Relaxed structures from a DFT study of the reaction O-Zr(MeCp)2(OMe)* + O3 → O-Zr(MeCp)(OMe)(MeCpO3)* (oxidant's insertion; following O-H* + Zr(MeCp)2Me(OMe) → O-Zr(MeCp)2(OMe)* + CH4; the grafted Zr is bonded to one O of the surface) on α-cristobalite SiO2(101) with 4.9 single silanols per nm²

They can include metastable forms and reference structures, such as a clean host or a free molecule. Learned potentials proposed many of the starting structures, and made any amorphous part.

A slab (C13H32O68Si32Zr), relaxed in r2SCAN+rVV10 with the first 40 atoms held:
146
Lattice="12.8567 0 0 -2.0524 12.6918 0 0 0 25" pbc="T T F"
H 7.08 2.814 6
H 3.353 5.987 6
H -0.375 9.16 6
H 8.755 12.333 6
H 1.73 0.184 6.474
H 10.859 3.357 6.474
H 7.132 6.53 6.474
H 3.405 9.703 6.474
O 5.86 1.102 7.332
O 2.133 4.275 7.332
O 11.262 7.448 7.332
O 7.535 10.621 7.332
Si 6.589 2.542 7.355
Si 2.862 5.715 7.355
Si -0.866 8.888 7.355
Si 8.264 12.061 7.355
Si 2.254 0.294 7.843
O 9.266 0.518 7.774
Si 11.383 3.467 7.843
O 5.539 3.691 7.774
Si 7.656 6.64 7.843
O 1.812 6.864 7.774
Si 3.929 9.813 7.843
O 10.942 10.037 7.774
O 0 2.816 7.898
O 9.129 5.989 7.898
O 5.402 9.162 7.898
O 1.675 12.335 7.898
Si 5.232 0.017 8.345
O 2.383 1.84 8.29
Si 1.505 3.19 8.345
O 11.512 5.013 8.29
Si 10.634 6.363 8.345
O 7.785 8.186 8.29
Si 6.907 9.536 8.345
O 4.058 11.358 8.29
O 7.806 2.577 8.414
O 4.078 5.75 8.414
O 0.351 8.923 8.414
O 9.48 12.096 8.414
Si 9.109 1.719 8.842
Si 10.775 11.236 8.85
O 10.406 2.68 8.863
Si 5.38 4.89 8.851
O 6.678 5.85 8.863
Si 1.651 8.066 8.858
O 2.953 9.021 8.864
O -0.774 12.188 8.867
O 5.254 0.644 9.828
O 1.55 3.832 9.824
O 10.654 7.022 9.819
O 6.877 10.195 9.823
O 8.952 1.108 10.326
O 5.222 4.274 10.338
O 10.526 10.656 10.335
O 1.474 7.504 10.364
O 0.144 2.139 11.24
O 9.203 5.368 11.225
Si 4.628 0.424 11.293
Si 0.902 3.569 11.272
Si 10.002 6.775 11.269
O 5.488 8.561 11.308
Si 6.267 9.982 11.304
O 1.824 11.687 11.347
O 3.598 1.631 11.606
O -0.132 4.762 11.612
O 8.989 7.967 11.652
O 5.266 11.177 11.727
Si 9.469 1.361 11.835
Si 11.088 10.829 11.843
Si 5.715 4.514 11.862
Si 1.958 7.699 11.902
O -0.301 10.176 11.936
O 10.929 0.734 12.111
O 9.606 2.939 12.142
O 7.185 3.903 12.148
O 3.431 7.085 12.136
O 5.822 6.09 12.167
O -1.61 12.39 12.231
Si 8.741 4.284 12.338
O 2.061 9.253 12.322
O 5.806 0.516 12.393
Si 12.482 1.081 12.359
O 2.057 3.597 12.406
O 11.178 6.763 12.38
Si 4.982 7.453 12.38
O 7.489 10.013 12.361
Si 1.187 10.615 12.389
Si -0.362 5.9 12.742
O 8.413 0.654 12.82
Si 3.392 2.75 12.759
O 4.671 3.745 12.835
O 0.914 6.886 12.842
Si 8.766 9.119 12.771
Si 5.074 12.358 12.828
O 10.077 10.066 12.852
O -0.146 1.737 13.838
O 9.012 4.882 13.828
O 5.216 8.005 13.889
O 1.085 11.224 13.876
H 9.938 4.926 14.106
H 0.768 1.704 14.153
O 3.073 2.065 14.194
O -0.729 5.183 14.163
H 6.144 8.035 14.164
O 8.35 8.48 14.208
H -0.335 4.32 14.33
H 1.787 11.708 14.342
O 4.835 11.833 14.318
H 6.862 2.435 14.382
H 8.726 7.653 14.532
H 3.713 1.462 14.619
H 3.082 9.183 14.895
O 6.665 5.78 15.078
H 9.071 1.141 15.209
C 7.081 2.13 15.397
H 4.761 3.56 15.55
H 5.641 9.602 15.738
O 4.422 0.105 15.792
C 8.253 1.458 15.837
C 2.751 9.246 15.931
H 1.752 9.678 15.949
H 2.403 0.457 16.034
O 7.388 5.481 16.067
O 8.445 6.163 16.238
Zr 4.355 12.455 16.161
H 2.678 8.222 16.308
C 6.253 2.372 16.518
C 4.989 3.162 16.536
C 5.121 10.063 16.562
C 1.183 12.669 16.556
H 0.921 11.618 16.704
C 3.722 10.027 16.753
H 4.132 2.573 16.869
C 8.14 1.262 17.226
H 5.089 4.006 17.224
H 3.346 0.452 17.538
C 6.888 1.79 17.642
C 5.7 10.871 17.564
H 6.753 11.076 17.678
H 8.874 0.797 17.864
C 3.441 10.82 17.9
H 2.462 10.988 18.323
C 4.654 11.333 18.405
H 6.514 1.816 18.655
H 4.767 11.964 19.273

A slab (C13H32O68Si32Zr), relaxed in r2SCAN+rVV10 with the first 40 atoms held:
146
Lattice="12.8567 0 0 -2.0524 12.6918 0 0 0 25" pbc="T T F"
H 7.08 2.814 6
H 3.353 5.987 6
H -0.375 9.16 6
H 8.755 12.333 6
H 1.73 0.184 6.474
H 10.859 3.357 6.474
H 7.132 6.53 6.474
H 3.405 9.703 6.474
O 5.86 1.102 7.332
O 2.133 4.275 7.332
O 11.262 7.448 7.332
O 7.535 10.621 7.332
Si 6.589 2.542 7.355
Si 2.862 5.715 7.355
Si -0.866 8.888 7.355
Si 8.264 12.061 7.355
Si 2.254 0.294 7.843
O 9.266 0.518 7.774
Si 11.383 3.467 7.843
O 5.539 3.691 7.774
Si 7.656 6.64 7.843
O 1.812 6.864 7.774
Si 3.929 9.813 7.843
O 10.942 10.037 7.774
O 0 2.816 7.898
O 9.129 5.989 7.898
O 5.402 9.162 7.898
O 1.675 12.335 7.898
Si 5.232 0.017 8.345
O 2.383 1.84 8.29
Si 1.505 3.19 8.345
O 11.512 5.013 8.29
Si 10.634 6.363 8.345
O 7.785 8.186 8.29
Si 6.907 9.536 8.345
O 4.058 11.358 8.29
O 7.806 2.577 8.414
O 4.078 5.75 8.414
O 0.351 8.923 8.414
O 9.48 12.096 8.414
Si 9.108 1.721 8.844
O 10.408 2.678 8.864
Si 5.378 4.89 8.853
O 6.679 5.847 8.864
Si 1.651 8.066 8.861
O 2.954 9.02 8.863
Si 10.774 11.239 8.851
O -0.773 12.187 8.866
O 5.265 0.638 9.834
O 1.533 3.824 9.825
O 10.657 7.013 9.822
O 6.923 10.156 9.832
O 8.932 1.143 10.339
O 5.201 4.29 10.345
O 10.512 10.694 10.346
O 1.466 7.524 10.374
O 9.195 5.349 11.222
Si 4.612 0.4 11.287
O 0.114 2.14 11.261
Si 0.877 3.569 11.27
Si 9.983 6.764 11.26
O 5.466 8.549 11.324
Si 6.26 9.959 11.287
O 1.748 11.69 11.276
O 3.601 1.622 11.608
O -0.154 4.768 11.596
O 8.96 7.96 11.611
O 5.275 11.198 11.579
Si 9.416 1.371 11.862
Si 5.68 4.52 11.876
Si 1.922 7.714 11.922
Si 11.042 10.856 11.867
O -0.347 10.206 11.963
O 10.874 0.727 12.128
O 7.156 3.917 12.142
O 9.559 2.939 12.227
O 5.773 6.09 12.212
O 3.394 7.105 12.164
O -1.67 12.41 12.306
O 5.755 0.407 12.43
Si 12.423 1.11 12.39
O 2.046 3.602 12.389
Si 8.704 4.302 12.36
O 11.141 6.755 12.391
Si 4.945 7.464 12.417
O 2 9.268 12.359
O 7.441 9.984 12.397
Si 1.155 10.642 12.367
Si -0.393 5.892 12.739
O 8.347 0.643 12.82
Si 3.371 2.744 12.753
O 4.649 3.729 12.845
O 0.872 6.889 12.842
Si 8.738 9.091 12.753
O 10.028 10.057 12.839
Si 5.058 12.272 12.778
O -0.159 1.897 13.792
O 8.944 4.965 13.834
O 5.157 8.02 13.925
O 1.234 11.294 13.851
H 1.12 12.245 13.951
H 9.868 4.979 14.124
O -0.746 5.142 14.147
O 3.118 1.997 14.184
H 6.062 8.245 14.175
O 8.375 8.378 14.174
O 4.959 11.534 14.188
H -0.376 4.256 14.252
H 8.723 7.493 14.326
H 2.189 1.996 14.447
H 6.713 2.437 14.436
H 7.783 12.25 14.426
H 12.296 1.572 14.625
O 9.573 11.909 15.24
C 8.162 12.199 15.449
C 6.635 2.368 15.526
H 2.432 10.576 15.616
H 9.768 1.711 15.677
H 5.58 2.462 15.799
O 7.163 1.147 15.974
H 7.188 3.205 15.966
Zr 5.205 11.912 16.12
C 10.261 0.884 16.196
O 11.668 1.228 16.196
H 4.356 8.826 16.23
H 7.687 10.221 16.328
O 10.235 12.606 16.3
C 7.419 11.273 16.39
H 3.995 0.525 16.463
C 3.088 10.63 16.474
C 4.103 9.705 16.805
C 3.098 11.681 17.432
C 4.217 0.157 17.467
C 9.775 0.589 17.583
C 7.444 11.961 17.686
H 1.213 12.565 17.925
H 4.634 0.983 18.044
C 4.762 10.177 17.958
H 8.975 2.416 18.338
C 4.143 11.395 18.347
H 5.59 9.695 18.454
C 9.709 1.651 18.616
H 7.168 11.491 18.623
H 10.672 2.158 18.722
H 4.421 12.014 19.19
H 9.427 1.244 19.587

A slab (C13H32O68Si32Zr), relaxed in r2SCAN+rVV10 with the first 40 atoms held:
146
Lattice="12.8567 0 0 -2.0524 12.6918 0 0 0 25" pbc="T T F"
H 7.08 2.814 6
H 3.353 5.987 6
H -0.375 9.16 6
H 8.755 12.333 6
H 1.73 0.184 6.474
H 10.859 3.357 6.474
H 7.132 6.53 6.474
H 3.405 9.703 6.474
O 5.86 1.102 7.332
O 2.133 4.275 7.332
O 11.262 7.448 7.332
O 7.535 10.621 7.332
Si 6.589 2.542 7.355
Si 2.862 5.715 7.355
Si -0.866 8.888 7.355
Si 8.264 12.061 7.355
Si 2.254 0.294 7.843
O 9.266 0.518 7.774
Si 11.383 3.467 7.843
O 5.539 3.691 7.774
Si 7.656 6.64 7.843
O 1.812 6.864 7.774
Si 3.929 9.813 7.843
O 10.942 10.037 7.774
O 0 2.816 7.898
O 9.129 5.989 7.898
O 5.402 9.162 7.898
O 1.675 12.335 7.898
Si 5.232 0.017 8.345
O 2.383 1.84 8.29
Si 1.505 3.19 8.345
O 11.512 5.013 8.29
Si 10.634 6.363 8.345
O 7.785 8.186 8.29
Si 6.907 9.536 8.345
O 4.058 11.358 8.29
O 7.806 2.577 8.414
O 4.078 5.75 8.414
O 0.351 8.923 8.414
O 9.48 12.096 8.414
Si 9.108 1.722 8.844
O 10.409 2.678 8.864
Si 5.378 4.89 8.853
O 6.679 5.847 8.864
Si 1.65 8.066 8.86
O 2.954 9.019 8.863
Si 10.774 11.239 8.851
O -0.773 12.188 8.866
O 5.267 0.635 9.836
O 1.533 3.823 9.826
O 10.662 7.012 9.821
O 6.921 10.154 9.833
O 8.93 1.145 10.338
O 5.199 4.292 10.346
O 10.513 10.692 10.345
O 1.462 7.523 10.373
O 9.199 5.343 11.215
Si 4.618 0.393 11.29
O 0.119 2.136 11.262
Si 0.879 3.566 11.271
Si 9.986 6.758 11.257
O 5.469 8.542 11.324
Si 6.262 9.953 11.29
O 1.752 11.684 11.275
O 3.605 1.614 11.612
O -0.153 4.763 11.599
O 8.96 7.952 11.605
O 5.278 11.19 11.593
Si 9.416 1.37 11.861
Si 5.679 4.519 11.877
Si 1.92 7.711 11.92
Si 11.043 10.852 11.866
O -0.345 10.203 11.962
O 10.874 0.724 12.123
O 7.156 3.916 12.137
O 9.56 2.937 12.232
O 5.772 6.087 12.222
O 3.392 7.099 12.156
O -1.67 12.405 12.304
O 5.758 0.398 12.434
Si 12.423 1.105 12.388
O 2.049 3.597 12.388
Si 8.704 4.301 12.357
O 11.14 6.751 12.391
Si 4.941 7.461 12.416
O 2.001 9.264 12.362
O 7.444 9.973 12.399
Si 1.157 10.638 12.367
Si -0.393 5.888 12.741
O 8.349 0.643 12.821
Si 3.373 2.739 12.754
O 4.651 3.724 12.846
O 0.872 6.885 12.842
Si 8.743 9.079 12.751
O 10.028 10.051 12.836
Si 5.063 12.268 12.79
O -0.167 1.889 13.795
O 8.941 4.973 13.827
O 1.231 11.297 13.848
O 5.136 8.022 13.924
H 1.127 12.251 13.939
H 9.863 4.983 14.123
O -0.746 5.141 14.15
O 3.115 1.993 14.185
H 6.034 8.271 14.18
O 8.392 8.36 14.171
O 4.976 11.544 14.206
H -0.377 4.255 14.257
H 8.707 7.458 14.297
H 7.827 12.087 14.312
H 2.185 1.99 14.443
H 6.626 2.378 14.362
H 12.256 1.569 14.613
O 9.61 11.884 15.195
C 8.172 12.079 15.347
H 9.648 1.572 15.531
C 6.559 2.346 15.453
H 5.501 2.396 15.73
H 2.382 10.867 15.707
O 7.156 1.172 15.94
H 7.07 3.227 15.856
C 10.155 0.776 16.081
H 4.191 8.944 16.1
Zr 5.267 11.937 16.139
O 11.539 1.194 16.158
H 7.711 10.07 16.191
C 7.472 11.124 16.281
O 10.177 12.607 16.286
C 3.079 10.819 16.532
C 4.031 9.794 16.747
H 4.036 0.673 16.773
C 9.618 0.459 17.449
C 3.218 11.793 17.558
C 7.448 11.799 17.569
C 4.426 0.322 17.73
C 4.775 10.13 17.894
H 4.988 1.139 18.187
H 8.709 2.248 18.164
H 5.585 9.552 18.314
H 3.57 0.106 18.374
C 4.28 11.366 18.393
C 9.461 1.516 18.477
H 7.22 11.308 18.508
H 10.397 2.061 18.627
H 4.644 11.895 19.263
H 9.153 1.097 19.436

A slab (C13H32O68Si32Zr), relaxed in r2SCAN+rVV10 with the first 40 atoms held:
146
Lattice="12.8567 0 0 -2.0524 12.6918 0 0 0 25" pbc="T T F"
H 7.08 2.814 6
H 3.353 5.987 6
H -0.375 9.16 6
H 8.755 12.333 6
H 1.73 0.184 6.474
H 10.859 3.357 6.474
H 7.132 6.53 6.474
H 3.405 9.703 6.474
O 5.86 1.102 7.332
O 2.133 4.275 7.332
O 11.262 7.448 7.332
O 7.535 10.621 7.332
Si 6.589 2.542 7.355
Si 2.862 5.715 7.355
Si -0.866 8.888 7.355
Si 8.264 12.061 7.355
Si 2.254 0.294 7.843
O 9.266 0.518 7.774
Si 11.383 3.467 7.843
O 5.539 3.691 7.774
Si 7.656 6.64 7.843
O 1.812 6.864 7.774
Si 3.929 9.813 7.843
O 10.942 10.037 7.774
O 0 2.816 7.898
O 9.129 5.989 7.898
O 5.402 9.162 7.898
O 1.675 12.335 7.898
Si 5.232 0.017 8.345
O 2.383 1.84 8.29
Si 1.505 3.19 8.345
O 11.512 5.013 8.29
Si 10.634 6.363 8.345
O 7.785 8.186 8.29
Si 6.907 9.536 8.345
O 4.058 11.358 8.29
O 7.806 2.577 8.414
O 4.078 5.75 8.414
O 0.351 8.923 8.414
O 9.48 12.096 8.414
Si 9.108 1.722 8.848
Si 5.376 4.891 8.842
Si 10.773 11.235 8.849
O 10.41 2.676 8.864
O 6.679 5.845 8.866
Si 1.652 8.065 8.855
O 2.952 9.025 8.862
O -0.774 12.185 8.867
O 5.259 0.627 9.839
O 1.531 3.818 9.835
O 10.698 7.006 9.82
O 6.904 10.19 9.826
O 5.17 4.272 10.318
O 10.504 10.648 10.326
O 8.926 1.166 10.352
O 1.505 7.481 10.355
O 9.298 5.294 11.208
Si 4.649 0.395 11.311
O 0.21 2.108 11.306
Si 0.929 3.557 11.309
Si 10.067 6.719 11.27
O 5.537 8.507 11.274
Si 6.311 9.927 11.303
O 1.824 11.674 11.365
O 9.02 7.897 11.616
O 3.641 1.607 11.658
O -0.11 4.733 11.685
O 5.299 11.109 11.74
Si 5.736 4.483 11.815
O -0.293 10.126 11.85
Si 11.095 10.788 11.825
Si 9.478 1.361 11.861
Si 2.005 7.68 11.885
O 10.938 0.709 12.036
O 7.2 3.824 11.99
O 3.481 7.065 12.125
O 5.882 6.048 12.156
O -1.613 12.341 12.243
O 9.59 2.913 12.297
Si 8.72 4.276 12.322
O 2.103 9.241 12.284
O 5.838 0.449 12.41
Si 12.48 1.037 12.376
O 2.12 3.6 12.408
O 11.222 6.725 12.396
Si 5.036 7.411 12.36
O 7.519 9.929 12.377
Si 1.176 10.566 12.36
Si 8.81 9.033 12.749
O 8.445 0.593 12.837
Si 3.439 2.753 12.782
O 4.73 3.734 12.839
Si -0.299 5.898 12.806
O 0.972 6.891 12.839
O 10.107 9.995 12.837
Si 5.112 12.298 12.82
O 8.856 5.064 13.735
O 12.576 1.639 13.88
O 5.296 7.966 13.867
O 1.003 11.106 13.863
H 6.232 8.047 14.105
H 0.592 1.885 14.207
O 3.165 2.113 14.248
O 8.44 8.312 14.166
O -0.436 5.293 14.299
H 8.812 7.43 14.292
O 4.892 11.781 14.329
H 1.638 11.64 14.374
H 11.66 4.732 14.479
H 8.337 4.75 14.501
H 3.745 1.416 14.595
H 6.171 3.058 14.759
H 8.157 1.565 14.948
H 2.994 8.722 15.006
C 6.651 3.029 15.743
O 2.247 12.586 15.725
H 2.31 0.422 15.894
C 7.837 2.02 15.886
O 7.287 4.321 15.874
H 5.483 9.213 15.929
H 1.61 9.399 15.875
C 2.574 8.903 15.996
Zr 4.14 12 16.125
O 8.95 2.879 16.22
H 3.818 3.464 16.331
H 2.389 7.926 16.453
C 1.046 12.647 16.487
C 4.933 9.723 16.705
O 8.335 4.026 16.831
C 3.519 9.695 16.84
H 0.715 11.642 16.76
C 5.744 2.734 16.901
C 7.414 1.052 16.987
C 4.534 3.554 17.155
H 4.796 4.613 17.23
H 3.256 0.547 17.394
H 8.233 0.769 17.648
C 6.245 1.707 17.617
C 5.468 10.563 17.707
H 6.512 10.805 17.843
C 3.195 10.523 17.95
H 4.038 3.256 18.079
H 2.198 10.71 18.321
H 5.79 1.36 18.541
C 4.391 11.057 18.479
H 4.472 11.737 19.315

A slab (C13H32O68Si32Zr), relaxed in r2SCAN+rVV10 with the first 40 atoms held:
146
Lattice="12.8567 0 0 -2.0524 12.6918 0 0 0 25" pbc="T T F"
H 7.08 2.814 6
H 3.353 5.987 6
H -0.375 9.16 6
H 8.755 12.333 6
H 1.73 0.184 6.474
H 10.859 3.357 6.474
H 7.132 6.53 6.474
H 3.405 9.703 6.474
O 5.86 1.102 7.332
O 2.133 4.275 7.332
O 11.262 7.448 7.332
O 7.535 10.621 7.332
Si 6.589 2.542 7.355
Si 2.862 5.715 7.355
Si -0.866 8.888 7.355
Si 8.264 12.061 7.355
Si 2.254 0.294 7.843
O 9.266 0.518 7.774
Si 11.383 3.467 7.843
O 5.539 3.691 7.774
Si 7.656 6.64 7.843
O 1.812 6.864 7.774
Si 3.929 9.813 7.843
O 10.942 10.037 7.774
O 0 2.816 7.898
O 9.129 5.989 7.898
O 5.402 9.162 7.898
O 1.675 12.335 7.898
Si 5.232 0.017 8.345
O 2.383 1.84 8.29
Si 1.505 3.19 8.345
O 11.512 5.013 8.29
Si 10.634 6.363 8.345
O 7.785 8.186 8.29
Si 6.907 9.536 8.345
O 4.058 11.358 8.29
O 7.806 2.577 8.414
O 4.078 5.75 8.414
O 0.351 8.923 8.414
O 9.48 12.096 8.414
Si 9.108 1.721 8.846
Si 5.378 4.892 8.844
Si 10.773 11.235 8.849
O 10.408 2.677 8.864
O 6.679 5.848 8.864
Si 1.652 8.065 8.854
O 2.951 9.025 8.863
O -0.774 12.185 8.867
O 5.25 0.632 9.838
O 1.527 3.826 9.83
O 10.69 7.01 9.819
O 6.903 10.188 9.827
O 8.933 1.142 10.342
O 5.191 4.278 10.325
O 10.51 10.65 10.328
O 1.501 7.479 10.352
O 9.264 5.346 11.241
Si 4.647 0.414 11.314
O 0.199 2.131 11.311
Si 0.919 3.579 11.304
Si 10.059 6.754 11.274
O 5.535 8.534 11.307
Si 6.314 9.951 11.31
O 1.828 11.69 11.389
O 9.028 7.946 11.616
O 3.634 1.621 11.663
O -0.117 4.759 11.673
O 5.311 11.147 11.731
Si 9.492 1.36 11.844
Si 5.752 4.498 11.825
Si 11.105 10.804 11.825
Si 2.011 7.681 11.879
O -0.287 10.132 11.855
O 10.946 0.698 12.035
O 7.213 3.836 12.017
O 3.485 7.062 12.109
O 9.625 2.923 12.224
O 5.894 6.066 12.158
O -1.591 12.359 12.227
Si 8.742 4.273 12.328
O 2.113 9.243 12.27
O 5.843 0.483 12.403
Si 12.486 1.045 12.375
O 2.113 3.628 12.399
O 11.224 6.76 12.39
Si 5.034 7.419 12.374
O 7.524 9.968 12.382
Si 1.185 10.564 12.364
O 8.449 0.638 12.841
Si 3.431 2.78 12.775
O 4.726 3.754 12.834
Si -0.304 5.921 12.797
O 0.978 6.898 12.84
Si 8.813 9.072 12.758
O 10.113 10.031 12.849
Si 5.123 12.336 12.811
O 8.942 4.971 13.782
O 12.584 1.631 13.885
O 5.258 7.958 13.891
O 1.021 11.076 13.881
H 0.589 1.935 14.189
O 3.145 2.159 14.248
H 6.185 8.003 14.165
O 8.44 8.353 14.174
O -0.465 5.308 14.286
H 8.826 7.484 14.334
O 4.899 11.819 14.318
H 1.642 11.647 14.36
H 11.57 4.84 14.459
H 3.715 1.456 14.598
H 8.685 4.432 14.557
H 7.245 2.126 14.738
H 5.208 3.459 15.155
H 2.963 8.678 15.339
O 2.222 12.646 15.735
H 2.227 0.228 15.778
C 7.144 2.477 15.769
O 8.266 3.377 15.929
H 5.459 9.317 15.945
C 5.907 3.407 15.991
O 6.486 4.725 16.041
H 1.642 9.547 16.128
Zr 4.114 12.12 16.085
C 2.579 9.016 16.302
C 3.049 0.015 16.462
O 7.707 4.483 16.726
C 4.985 9.876 16.738
C 7.063 1.401 16.856
H 2.347 8.127 16.894
C 3.592 9.858 17.01
H 0.799 11.751 16.95
H 3.111 0.807 17.214
H 3.297 3.64 17.215
H 8.038 1.22 17.317
C 5.322 2.959 17.294
C 5.608 10.789 17.617
H 6.659 11.039 17.632
C 6.015 1.913 17.776
C 4.162 3.672 17.886
H 4.396 4.73 18.04
C 3.368 10.769 18.08
H 2.41 10.985 18.532
C 4.608 11.339 18.452
H 5.79 1.451 18.732
H 3.873 3.242 18.845
H 4.769 12.068 19.232
